We ran DFT-r2SCAN on CaZn2GaAl [Imm2] and found that its Vzz(Ca) is 1.18 ×10²¹ V/m², its Ca-site field-gradient asymmetry parameter is 0.03, its Ca quadrupolar coupling magnitude is 1.16 MHz, its position of the highest-frequency peak in the calcium NQR spectrum is 0.249 MHz, its Vzz(Ga) is 2.48 ×10²¹ V/m² and its Ga-site field-gradient asymmetry parameter is 0.48.
When TiNi3Zn2 [P4/mmm] is calculated with DFT-r2SCAN, the Vzz(Ti) is -0.89 ×10²¹ V/m², the Ti-site field-gradient asymmetry parameter is 0.00, the Ti quadrupolar coupling magnitude is 5.33 MHz, the position of the highest-frequency peak in the titanium NQR spectrum is 1.14 MHz, the Vzz(Zn) is -0.40 ×10²¹ V/m² and the Zn-site field-gradient asymmetry parameter is 0.00.